Simulation summary

At the r2SCAN+rVV10 level, a gain peak (mostly the Si-H stretch of SiH bonded to Si) in the infrared difference spectrum (after less before, reacting groups only, field normal to the surface, 20 cm-1 line width) of the step Si2H5* → SiH* + SiH4(g) (at two bonded surface atoms (Si-Si2H5 and Si-H)) on otherwise H-covered Si(110) (1.3 nm² cell) (remark: not checked against measurements; this method's intensities are noisy on Si and Ge, and weak ones by twofold or more; the product may have lower forms) shows an integrated absorption intensity A gained per cell, as for one IR line of equal height of 3.2 km/mol.
According to r2SCAN+rVV10, a gain peak (mostly the O-H stretch of hydrogen-bonded OH bonded to Si; the lower in wavenumber of 2 such) in the infrared difference spectrum (after less before, reacting groups only, field normal to the surface, 20 cm-1 line width) of the step O-H* + Mo(NtBu)2(NMe2)2 → O-Mo(NtBu)2(NMe2)* + HNMe2 on (101) surface of α-cristobalite SiO2 with 4.9 Q³ silanols/nm² (cell area 1.6 nm²) (remark: not checked against measurements; the product may have lower forms) has an integrated absorption intensity A gained per cell, as for one IR line of equal height of 400 km/mol.
At the r2SCAN+rVV10 level, a gain peak (mostly the symmetric C-H stretch of CH3 bonded to O; the higher in wavenumber of 2 such) in the infrared difference spectrum (after less before, reacting groups only, field normal to the surface, 20 cm-1 line width) of the step O-H* + Hf(OMe)4 → O-Hf(OMe)3* + MeOH on hydroxylated α-Al2O3(0001), with 15.3 bridging OH per nm² (1.4 nm² cell) (remark: not checked against measurements; the product may have lower forms) shows an integrated absorption intensity A gained per cell, as for one IR line of equal height of 58 km/mol.
According to r2SCAN+rVV10, a gain peak (mostly the N-H stretch of hydrogen-bonded NH bonded to two Si) in the infrared difference spectrum (after less before, reacting groups only, field normal to the surface, 20 cm-1 line width) of the step N-H* + SiMe2(NMe2)2 → N-SiMe(NMe2)2* + CH4 on β-Si3N4(0001) with NH2 and NH coverages of 6.0 and 6.0 nm⁻² (cell area 1.5 nm²) (remark: not checked against measurements; the product may have lower forms) has an integrated absorption intensity A gained per cell, as for one IR line of equal height of 41 km/mol.
According to r2SCAN+rVV10, a gain peak (mostly the O-C stretch of CH3 bonded to O) in the infrared difference spectrum (after less before, reacting groups only, field normal to the surface, 20 cm-1 line width) of the step O-H* + Hf(OMe)4 → O-Hf(OMe)3* + MeOH on hydroxylated monoclinic HfO2(-111) with terminal and bridging OH densities of 2.3 and 2.3 nm⁻² respectively (cell area 1.3 nm²) (remark: not checked against measurements; the product may have lower forms) has an integrated absorption intensity A gained per cell, as for one IR line of equal height of 320 km/mol.
At the r2SCAN+rVV10 level, a gain peak (mostly the antisymmetric C-H stretch of CH3 bonded to N; the higher in wavenumber of 2 such) in the infrared difference spectrum (after less before, reacting groups only, field normal to the surface, 20 cm-1 line width) of the step Ge-H* + Hf(NMe2)4 → Ge-Hf(NMe2)3* + HNMe2 on Ge(100)-(2×1):H with one H bonded to each Ge of every dimer (cell area 1.3 nm²) (remark: not checked against measurements; this method's intensities are noisy on Si and Ge, and weak ones by twofold or more; the product may have lower forms) shows an integrated absorption intensity A gained per cell, as for one IR line of equal height of 7.8 km/mol.